Calculated properties

α-cristobalite SiO2(101) with 4.9 single silanols per nm², etch step (*O)SiF3 + HCl(g) + NH3(g) → *OH + NH3(g) + SiClF3(g) (HCl breaking the last Si-O back bond, with NH3 as the proton's relay; once the site has reacted with 2 HF), 1.63 nm² cell by transition-state theory on r2SCAN+rVV10 (remark: this method missed its lab check on barriers; a higher saddle may lie on the way; a proton is already shared or passed in the adsorbed state; the products lie above the transition state; the saddle covers only a later part of the step) → log10 k (k in s⁻¹, reaction from the adsorbed state, 25 °C) -12.4, log10 k (k in s⁻¹, reaction from the adsorbed state, 250 °C) -1.8, log10 k (k in s⁻¹, reaction from the adsorbed state, 600 °C) 3.9